Calculated properties

Si<sub>3</sub>N<sub>4</sub>(10-10) (β phase, NH<sub>2</sub>: 4.5 nm⁻², NH: 4.5 nm⁻²), C atom (bonded to 3 H and In; C-In 2.21 Å; one of 2 alike) of intact adsorbed InMe3, surface coverage 0.76 nm⁻²
functional: r²SCAN ΔSCF on r²SCAN+rVV10 geometries
remark: its lab check passed, but had no case like this
core-level C 1s binding energy (from the vacuum level of the adsorbate-free surface, calibrated to one measured line): 287.65 eV

Ru(0001)-(1×1)-H with H in all fcc hollows, C atom (in a molecule with no bond to the surface; bonded to 3 H and C; one of 2 alike) of intact adsorbed AlMe2(OiPr), surface coverage 0.99 nm⁻²
functional: r²SCAN ΔSCF on r²SCAN+rVV10 geometries
remark: its lab check passed, but had no case like this; at best metastable, as a reacted form is lower
core-level C 1s binding energy (from the Fermi level, calibrated to one measured line): 283.94 eV

uncovered (111) face of copper, C atom (bonded to 3 C) of intact adsorbed (1,3-cyclohexadiene)(methylcyclopentadienyl)iridium, surface coverage 0.67 nm⁻²
functional: RPBE ΔSCF on r²SCAN+rVV10 geometries
remark: its lab check passed, but had no case like this; partly dissociated, with a bond stretched by over 18%
core-level C 1s binding energy (from the Fermi level, calibrated to one measured line): 284.04 eV

pristine monoclinic ZrO<sub>2</sub>(-111), C atom (bonded to 3 H and C; one of 2 alike) of intact adsorbed ZnEt2, surface coverage 0.75 nm⁻²
functional: HSE06 ΔSCF on r²SCAN+rVV10 geometries
remark: its lab check passed, but had no case like this
core-level C 1s binding energy (from the vacuum level of the adsorbate-free surface, calibrated to one measured line): 289.72 eV

GaN(0001) with three OH and one H<sub>2</sub>O per four outermost Ga atoms, one on each, C atom (in C5H16NSi, which has no bond to the surface; bonded to 3 H and N; one of 2 alike) of reacted SiMe3(NMe2) (turned into C5H16NSi (with H from the slab, with no bond to the surface)), surface coverage 0.95 nm⁻²
functional: r²SCAN ΔSCF on r²SCAN+rVV10 geometries
remark: its lab check passed, but had no case like this; the slab has an unscreened polarization field; the surface is metastable, as it has a lower form; the slab's own field lowers the top's lines by roughly 0.2 eV against the substrate's; other products may be lower
core-level C 1s binding energy (from the vacuum level of the adsorbate-free surface, calibrated to one measured line): 291.63 eV

amorphous HfO2 with 6.7 F per nm², C atom (bonded to 3 H and In; C-In 2.14 Å) of intact adsorbed InMe3, coverage 0.84 per nm²
functional: PBEsol ΔSCF on r²SCAN+rVV10 geometries
remark: its lab check passed, but had no case like this; one small patch, and a learned potential made the glass; the surface is metastable, as it has a lower form
core-level C 1s binding energy (from the vacuum level of the adsorbate-free surface, calibrated to one measured line): 288.95 eV

bare wurtzite ZnO(10-10), C atom (in C5HF6O2; bonded to 3 F and C; one of 2 alike) of reacted hexafluoroacetylacetone (enol) (split into C5HF6O2 (on Zn) and H (on O)), coverage 0.75 per nm²
functional: r²SCAN ΔSCF on r²SCAN+rVV10 geometries
remark: its lab check passed, but had no case like this; other products may be lower
core-level C 1s binding energy (from the vacuum level of the adsorbate-free surface, calibrated to one measured line): 297.43 eV

amorphous SiO<sub>2</sub> terminated with 2.1 OSiMe3 and 2.1 OH per nm², C atom (in C3H6O2; bonded to 2 O and C, and to C of the surface) of reacted EtCOOH (turned into C4H9O2 (with CH3 from the slab, on Si)), surface coverage 0.69 nm⁻²
functional: r²SCAN ΔSCF on r²SCAN+rVV10 geometries
remark: its lab check passed, but had no case like this; one small patch, and a learned potential made the glass; the surface is metastable, as it has a lower form; other products may be lower
core-level C 1s binding energy (from the vacuum level of the adsorbate-free surface, calibrated to one measured line): 292.62 eV